DFT results

## Ir3Te8 (R-3)
PBEsol results
computed E_g: 0.00 eV

## Mg3CdZn2Se6 (P3m1)
TPSSh results
computed E_g: 2.07 eV

## HgAl4As4Se (R3m)
PBEsol results
E_f: -0.40 eV per atom

## MgB2C2 (Pnnm), external pressure of 20 GPa
PBEsol results
mean atomic volume: 8.0 Å³ per atom

## HgZnSSe (Cm)
optB88-vdW results
remark: doubtful: it includes the strain energy of another functional's geometry
E_f: -0.45 eV per atom

## Hf3TiRh4As4 (hafnium titanium rhodium arsenide) (P-43m)
PET-OMAD-S (machine-learned potential) results
modulus of rigidity (Hill average): 58.61 GPa
isotropic Young's modulus in the Voigt–Reuss–Hill (VRH) scheme: 157.0 GPa
highest Γ-point phonon frequency of the simulation cell: 251.9 cm^-1
energy relative to the composition-weighted average of TiRhAs and HfRhAs in their F-43m forms: 4.033 meV per atom
ν_VRH: 0.339
polycrystalline longitudinal elastic wave velocity v_l: 4.883 km s⁻¹

## TaW3Mo4 (Pmmm), -1.5% biaxial strain in the (100) plane
PET-OMat-S (machine-learned potential) results
mean atomic volume: 15.9 Å³ per atom

## Na2CdSbH (P4/mmm)
HSE06 results
density of states within about 0.2 eV of the Fermi energy: 0.110 states/eV per atom